DFT results

Mg₅NiO₆ [C2/m, #12] was studied in HSE06, where its computed minimum vertical gap between the valence and conduction bands equals 5.69 eV.
Within HSE06, CsMgInCl6 [P312] is found to have a computed minimum vertical gap between the valence and conduction bands of 5.37 eV and a computed Eg (with SOC) of 5.33 eV.
Within GW (G₀W₀@r2SCAN), SrGa2S4 [Cccm] is found to have a computed minimum vertical gap between the valence and conduction bands of 4.67 eV, a Z(VBM) of 0.78, a quasiparticle renormalization factor Z at the CBM of 0.81, a computed Eg (with SOC) of 4.59 eV and a computed Eg^dir (with SOC) of 4.67 eV. Measurements on SrGa2S4 (orthorhombic, Fddd) find a band gap of 4.4 eV.
Within HSE06, ThPuCl₆ [R3̄, #148] is found to have a computed minimum vertical gap between the valence and conduction bands of 1.35 eV.
SnTa2Te4 [P21/c] was studied in HSE06, where its computed minimum vertical gap between the valence and conduction bands equals 0.16 eV and its computed Eg (with SOC) equals 0.00 eV.
BiMgO₃ [R3, #146] was studied in HSE06, where its computed minimum vertical gap between the valence and conduction bands equals 2.63 eV, its computed Eg (with SOC) equals 1.98 eV and its computed Eg^dir (with SOC) equals 2.62 eV.
C₇H₇CuNO₆ [C2/c, #15] was studied in HSE06, where its computed minimum vertical gap between the valence and conduction bands equals 4.21 eV.
SrMg₂MnN₄ [Pmn2₁, #31] was studied in HSE06, where its computed minimum vertical gap between the valence and conduction bands equals 1.42 eV.
Within HSE06, Ba4SnF10 [I4/m] is found to have a computed minimum vertical gap between the valence and conduction bands of 6.16 eV, a computed Eg (with SOC) of 5.94 eV and a computed Eg^dir (with SOC) of 6.07 eV.
K₂TlRuBr₆ [P1̄, #2] was studied in r2SCAN+rVV10, where its computed minimum vertical gap between the valence and conduction bands equals 0.62 eV and its computed Eg (with SOC) equals 0.43 eV.
Within HSE06, KPrS₂ [R3̄m, #166] (remark: 4f levels left out) is found to have a computed minimum vertical gap between the valence and conduction bands of 3.61 eV.
Within HSE06, Ba₅AlRu₂O₁₁ [Pnma, #62] is found to have a computed minimum vertical gap between the valence and conduction bands of 1.98 eV.
MnCrTiO₆ [P4₂nm, #102] was studied in HSE06, where its computed minimum vertical gap between the valence and conduction bands equals 1.81 eV.
ZnCr₂O₆ [C2/m, #12] was studied in HSE06, where its computed minimum vertical gap between the valence and conduction bands equals 2.86 eV.
Within HSE06, Ba₂HfSe₃S [Immm, #71] is found to have a computed minimum vertical gap between the valence and conduction bands of 1.40 eV, a computed Eg (with SOC) of 1.24 eV and a computed Eg^dir (with SOC) of 1.24 eV.
Pb₂HfS₄ [Pbam, #55] was studied in r2SCAN+rVV10, where its computed minimum vertical gap between the valence and conduction bands equals 1.49 eV and its computed Eg (with SOC) equals 1.20 eV.
C₁₁H₁₄N₂OS [P1̄, #2] was studied in HSE06, where its computed minimum vertical gap between the valence and conduction bands equals 4.23 eV and its computed Eg (with SOC) equals 4.18 eV.
Within HSE06, Cu₇P₁₂S₉Cl₇ [P6₃mc, #186] is found to have a computed minimum vertical gap between the valence and conduction bands of 2.90 eV and a computed Eg (with SOC) of 2.68 eV.
Within HSE06, C₇H₁₇EuO₁₁ [P1̄, #2] is found to have a computed minimum vertical gap between the valence and conduction bands of 3.17 eV.
Ca10Al6Si13N30 [P1] was studied in HSE06, where its computed minimum vertical gap between the valence and conduction bands equals 3.06 eV and its computed Eg (with SOC) equals 3.06 eV.
Within r2SCAN+rVV10, Cs₂K₃TlBr₆ [C2/m, #12] is found to have a computed minimum vertical gap between the valence and conduction bands of 4.28 eV and a computed Eg (with SOC) of 3.92 eV.
C₁₅H₁₆INO₃ [P2₁, #4] was studied in HSE06, where its computed minimum vertical gap between the valence and conduction bands equals 5.00 eV, its computed Eg (with SOC) equals 4.76 eV and its computed Eg^dir (with SOC) equals 4.79 eV.
Within HSE06, Bi₄(BO₃)₄(O₂) [P1̄, #2] is found to have a computed minimum vertical gap between the valence and conduction bands of 1.86 eV and a computed Eg (with SOC) of 1.64 eV.
Within HSE06, PbMnInBr₅ [C2/c, #15] is found to have a computed minimum vertical gap between the valence and conduction bands of 3.80 eV and a computed Eg (with SOC) of 3.26 eV.